Computed values

compound & symmetry & case & method & result & expt. \\
\hline
orthorhombic CuTiO$_2$ & Cmcm & - & r2SCAN+U & magnetization M 0.00 μ_B/atom & - \\
Ni5B3 & P4/ncc & - & r2SCAN & ΔE$_f$ -0.25 eV per atom & - \\
orthorhombic BeMn$_2$F$_6$ & Pnma & - & r2SCAN+U & D$_{calc}$ 3.87 g/cm^3; decomposition energy (negative if stable) 24 meV/atom & - \\
trigonal CdGaAsO & P-3 & - & PET-MAD, harmonic, on a structure that the potential relaxed and DFT didn't & lowest zone-center optical phonon frequency (MLIP, imaginary shown as negative) 31 cm-1; ML-potential frequency of the top Gamma-point phonon excluding the LO shift 734 cm-1; minimum phonon frequency over cell-doubling q-points with a machine-learned interatomic potential (negative values denote imaginary frequencies) 15 cm-1; largest imaginary phonon frequency from a machine-learning potential (given as negative, 0 if none) 0 cm-1; highest phonon wavenumber calculated with a machine-learning force field 736 cm-1; mean phonon frequency ⟨ω⟩ (MLIP) 230 cm-1 & - \\
Co3NiIr5Pt & Pm & - & r2SCAN & largest site-resolved magnetic moment 2.14 μ_B; net magnetization 0.79 T; magnitude of the spin polarization at the Fermi level 16 %; lowest energy among non-FM spin configurations, referenced to FM 7 meV per magnetic atom & - \\
calcite-type scandium orthoborate & R-3c & - & derived from r2SCAN and from AFQMC on cohesion (with the RPA's size correction) & cohesive energy density from auxiliary-field quantum Monte Carlo 0.696 eV/Å³ & - \\
monoclinic MgPdF$_5$ & Cm & - & r2SCAN & ΔE$_f$ -2.38 eV per atom & - \\
rhombohedral CuO (copper monoxide) & R-3c & - & r2SCAN+U+rVV10 & D$_{calc}$ 5.20 g/cm^3 & CuO (tenorite, C2/c): density = 6.4 g/cm³ \\
trigonal LiCuMnSe$_2$ & P3m1 & - & r2SCAN & largest site-resolved magnetic moment 4.13 μ_B; net magnetization 0.00 T; lowest energy among non-FM spin configurations, referenced to FM -107 meV per magnetic atom & - \\
HP3-silicon(IV) sulfide & - & - & r2SCAN+rVV10 & calculated minimum direct energy gap 3.48 eV & - \\
rhombohedral Zn$_2$TiMoN$_4$ & R3m & - & r2SCAN & atomic volume 10.5 Å3/atom & - \\
hexagonal Cu$_4$Mn$_3$FeIn$_8$O$_{20}$ & P-6m2 & - & r2SCAN+U & ΔE$_f$ -1.70 eV per atom & - \\
MnGa2Si3 & C2/m & - & r2SCAN & calculated bandgap energy 0.00 eV & - \\
orthorhombic LiTa$_3$N$_4$(0 1 1) & Pmma & - & r2SCAN & workfunction 3.82 eV & - \\
Cs2SbH & I4mm & - & r2SCAN+rVV10 & magnetization M 0.00 μ_B/atom & - \\
hexagonal TiNb$_3$Te$_6$ & P6$_3$22 & - & r2SCAN+rVV10 & ΔE$_f$ -0.64 eV per atom & - \\
hexagonal Mn$_2$Te$_2$Se & P6$_3$/mmc & - & r2SCAN+rVV10 & density of states at the Fermi level 0.34 per eV per atom & - \\
monoclinic BaFe$_2$TiO$_6$ & C2/c & - & r2SCAN+U & largest site-resolved magnetic moment 3.73 μ_B; net magnetization 0.00 T; lowest energy among non-FM spin configurations, referenced to FM -168 meV per magnetic atom & - \\
KMnSb & P4/nmm & - & r2SCAN+rVV10 & modulus of elasticity in shear 17 GPa; E-modulus 43 GPa & - \\
ZrFe2Cu & R3m & - & r2SCAN & D$_{calc}$ 7.75 g/cm^3; density of states at the Fermi level 0.639 per eV per atom & - \\
orthorhombic Bi$_2$O$_3$ (bismuth trioxide) & Ama2 & treated as non-magnetic & r2SCAN & ΔE$_f$ -1.23 eV per atom & Bi2O3 (monoclinic, P21/c): formation enthalpy = -574 kJ/mol (298 K) \\
Ga9As8N & P1 & - & r2SCAN & D$_{calc}$ 5.41 g/cm^3; decomposition energy (negative if stable) 85 meV/atom; atomisation energy per atom 3.35 eV per atom & - \\
tetragonal YNb$_2$Al$_4$(0 0 1) & I4/mmm & - & r2SCAN & surface energy per unit area 1.94 J m-2 & - \\
rhombohedral Al$_2$C & R-3m & - & the learned potential PET-MAD, at its own relaxed structure and not DFT's & volume V after geometry optimisation with a machine-learned force field 13.47 Å3/atom; formation energy from a machine learning potential at its own optimized geometries -0.041 eV per atom; energy relative to competing phases from a machine-learning potential at its own optimized geometries 118 meV/atom & - \\